Calculated properties

Compound & Symmetry & System & Theory & Remark & Result & measured \\
\hline
wurtzite ZnO & P6$_3$mc & Fe-on-Zn substitution (Fe$_{Zn}$), net spin 5 μB at charge +1 and 4 μB at charge 0 & DD-r2SCAN & - & (+/0) level relative to the valence band maximum 3.04 eV; (+/0) level's depth below the conduction band minimum 0.31 eV & ZnO (P63mc): defect level below the conduction band 1.4 eV (single crystal, for Fe, deep donor, Fe3+ to conduction band, optical ionisation threshold) \\
vapor-phase conversion of GeCl$_3$CH$_2$CH$_3$ and Zn(C$_2$H$_5$)$_2$ into GeCl$_2$(CH$_2$CH$_3$)$_2$ and Zn(C$_2$H$_5$)Cl by exchange of ligands & - & - & ωB97M-V//ωB97X-D3(BJ) & not checked against measurements & reaction enthalpy ΔH$_r$ (298 K) -102.2 kJ/mol; ΔG$_{rxn}$ (100 °C, 1 bar) -95.4 kJ/mol; ΔG$_{rxn}$ (200 °C, 1 bar) -93.5 kJ/mol; ΔG$_{rxn}$ (300 °C, 1 bar) -91.7 kJ/mol; ΔG$_{rxn}$ (400 °C, 1 bar) -89.8 kJ/mol & - \\
hexagonal La$_2$O$_3$ with a bare (0001) surface & - & surface O atom (bonded to 4 La; 0.8 Å below the adsorbate-free surface's top heavy atom) beside reacted HF (split into F (on La) and H (on O)), coverage 0.83 per nm² & r2SCAN+rVV10 & other products may be lower & min. O-La bond distance 2.30 angstrom; longest O–La bond 2.67 angstrom & - \\
the gas-phase dissociative ionization e⁻ + ScH(OiPr)2 → ScH(OiPr) + OiPr⁺ (rearranged) + 2 e⁻ & - & - & PBE0-D3(BJ)//ωB97X-D3(BJ) & not checked against measurements & thermochemical threshold at 0 K 10.58 eV & - \\
polar orthorhombic (Pca21) HfO$_2$ with Mg on 6.25% of the cation sites and Mo on 6.25% of the cation sites & - & stress-free, one quasi-random Hf28Mg2Mo2O64 cell & DFT (PBEsol) & not checked against measurements & mean electronic dielectric constant 5.38 & - \\
MoC & P-6m2 & Rh migration by the vacancy mechanism, on C's site, paired with a vacancy of C & RPBE on r2SCAN geometries & not checked against measurements; an upper bound; activation energies built on it missed their lab check & in-plane migration barrier, (001) plane 2.69 eV; upper bound on the 3D migration barrier 4.18 eV; energy of the highest solute–vacancy exchange transition state above the lowest-energy solute–vacancy pair 1.10 eV & - \\
an N vacancy with added 2 F near the interface of Al2O3 on Al0.25Ga0.75N(0001) & - & 1.5 Å into the Al0.25Ga0.75N from interface 1, the Ga face, (0001), of Al0.25Ga0.75N against Al2O3 & HSE06 hybrid DFT & one site in one model & total spin magnetization in charge state -1 0.00 μB & - \\
gaseous Ge(iPr)Cl3 & - & name: trichloro(isopropyl)germane & G0W0@ωB97X-D3(BJ)//ωB97X-D3(BJ) & - & ionisation energy of occupied level 13, counted from the highest, degenerate levels grouped 17.8 eV & - \\